First-principles data

r²SCAN+rVV10 predicts that monoclinic Cu(NH₃)₂Br (C2/c, No. 15) (remark: without LO-TO splitting) has a highest optical phonon frequency at Γ of 3424 cm^-1. r²SCAN+rVV10 predicts that tetragonal WOBr₄ (I4, No. 79) (remark: without LO-TO splitting) has a highest optical phonon frequency at Γ of 734 cm^-1. r2SCAN gives monoclinic Ca₂InRuO₆ (P2₁/c, No. 14) (remark: without LO-TO splitting) a highest optical phonon frequency at Γ of 731 cm^-1. r2SCAN gives orthorhombic FeAl₃Si₂ (Pbcn, No. 60) (remark: without LO-TO splitting) a highest optical phonon frequency at Γ of 490 cm^-1. r2SCAN gives β-ZnB₄O₇ (remark: without LO-TO splitting) a highest optical phonon frequency at Γ of 1189 cm^-1. r²SCAN+U predicts that trigonal MnIn(BF₄)₂ (P-3m1, No. 164) (remark: has imaginary modes; without LO-TO splitting) has a highest optical phonon frequency at Γ of 1136 cm^-1. r2SCAN predicts that orthorhombic MgSn₂O₃ (Pnma, No. 62) (remark: without LO-TO splitting) has a highest optical phonon frequency at Γ of 569 cm^-1. r²SCAN+rVV10 gives Cd2TeS (R3m) (remark: without LO-TO splitting) a highest optical phonon frequency at Γ of 261 cm^-1. r2SCAN predicts that ZrP2O7 (Pa-3) (remark: has imaginary modes; without LO-TO splitting) has a highest optical phonon frequency at Γ of 1283 cm^-1. r2SCAN predicts that M-type LuTaO4 (C2/c) (remark: without LO-TO splitting) has a highest optical phonon frequency at Γ of 824 cm^-1. r²SCAN+rVV10 gives orthorhombic InCl (Cmcm, No. 63) (remark: without LO-TO splitting) a highest optical phonon frequency at Γ of 140 cm^-1. r²SCAN+rVV10 predicts that Ba3VS5 (Pnma) (remark: without LO-TO splitting) has a highest optical phonon frequency at Γ of 493 cm^-1. r²SCAN+rVV10 predicts that monoclinic Ca₅GeBr₁₂ (C2/m, No. 12) (remark: without LO-TO splitting) has a highest optical phonon frequency at Γ of 249 cm^-1. r2SCAN predicts that monoclinic Ca₂Hf₃S₈ (C2/m, No. 12) (remark: without LO-TO splitting) has a highest optical phonon frequency at Γ of 361 cm^-1. r2SCAN predicts that cubic PtIn₈O₈ (Fm-3m, No. 225) (remark: without LO-TO splitting) has a highest optical phonon frequency at Γ of 626 cm^-1. r2SCAN predicts that trigonal BaPtRuO₆ (P312, No. 149) (remark: without LO-TO splitting) has a highest optical phonon frequency at Γ of 666 cm^-1.